Simulation summary

| compound | space group | system | theory | remark | nuclear quadrupole coupling constant (NQCC) of gallium-69 [MHz] | local spin population from Voronoi analysis [electrons] |
|---|---|---|---|---|---|---|
| monoclinic Ga$_2$O$_3$ | - | oxygen divacancy ($\mathrm{V_{O}}$–$\mathrm{V_{O}}$), charge +1, spin 1/2, on the O site with 3 Ga at a mean 1.91 Å and the O site with 3 Ga at a mean 1.87 Å, about C1 symmetry, nucleus: Ga with 5 O at 1.90 to 2.03 Å, 3.42 Å from the atom with the most spin | r²SCAN on HSE06 geometries | this charge is never the stable one | 25.1 | 0.033 |
| wurtzite GaN | P63mc | Sn on Ga's site next to a vacancy of Ga, charge +1, spin 3/2, about Cs symmetry, nucleus: Ga with 4 N at 1.93 to 1.95 Å, 1.93 Å from the atom with the most spin, mean of 2 alike, the lower in isotropic coupling's size of 2 such | PBEsol on HSE06 geometries | the ground state is unsure | 10.3 | -0.002 |